When a substitutional tellurium impurity at the oxygen site in monoclinic HfO$_{2}$ (at the O site with 3 Hf neighbors (average distance 2.08 Å), spin moment 0 μB in the +2 charge state and 1 μB in the +1 charge state) is calculated with hybrid DFT (HSE06) (remark: it has rearranged away from the named sites; one charge is never the lowest (negative U); such values missed their lab check), the 0 K emission peak width (FWHM) for capture of a CBM electron by the +2 charge state is 0.52 eV.